{"formula": "amorphous gallium oxide/4H-SiC gate stack", "xc": "dielectric-dependent PBE0", "remark": "a learned potential made the glass", "calculated band gap of the dielectric [eV]": 4.686}
{"formula": "iron monoboride/zinc oxide (0001) metal-semiconductor junction", "xc": "r2SCAN with HSE06 band edges", "remark": "this method failed its lab check", "n-type barrier height [eV]": 0.27, "p-type barrier height [eV]": 2.23}
{"formula": "Fm-3m ZrB12(100) on Cmcm HfGe2(010)", "xc": "r2SCAN+rVV10", "interface separation energy [J/m²]": 3.25, "shortest film–substrate distance [Å]": 2.30, "contact potential difference (CPD) [eV]": 1.12}
{"formula": "Rh2Ge/cadmium selenide (000-1) metal-semiconductor junction", "xc": "r²SCAN", "interfacial energy γ [J/m²]": 0.96}
{"formula": "amorphous SiO2/predominantly crystalline HfO2 with an oxide layer of 75% titanium and 25% tantalum", "xc": "r2SCAN with HSE06's opening", "remark": "a learned potential made the glass", "calculated slab energy gap (Ec − Ev) [eV]": 4.263}
{"formula": "bilayer with molybdenum disulfide on top of WSi2N4", "xc": "r2SCAN+rVV10", "Eb [meV/Å²]": 19.45, "interlayer separation [Å]": 3.246, "interface dipole potential step [eV]": 0.161}
{"formula": "hexagonal niobium disilicide (0001)/tetragonal BST50(110) [perovskite (100)]", "xc": "r2SCAN+rVV10", "remark": "this method failed a lab check: work of separation", "interface separation energy [J/m²]": 1.66}
{"formula": "bilayer with magnesium thioaluminate on top of antimony telluride", "xc": "r2SCAN+rVV10 with HSE06 band edges", "remark": "this method failed a lab check: barrier for holes", "VBO (bottom layer − the top layer) [eV]": 0.797}
{"formula": "trigonal gallium phosphate (0001)/rhombohedral aluminum fluoride (0001)", "xc": "r2SCAN+rVV10 with HSE06 band edges", "VBO (film − the substrate) [eV]": 2.64, "CBO (film − the substrate) [eV]": -1.39}
{"formula": "rhenium(0001)–calcium carbonate (10−14) interface", "xc": "r2SCAN+rVV10 with HSE06 band edges", "n-type barrier height [eV]": 3.04}
{"formula": "P6/mmm NbAu2(10-10) on P3121 Te(10-10)", "xc": "r2SCAN+rVV10", "shortest film–substrate distance [Å]": 2.67, "interfacial dipole energy [eV]": -0.42}
{"formula": "largely disordered Al3Ni/amorphous hafnium oxide interface, with 4.5 O/nm² at the interface", "xc": "r2SCAN with HSE06 band edges", "remark": "a learned potential made the glass; doubtful", "p-type barrier height [eV]": 4.516}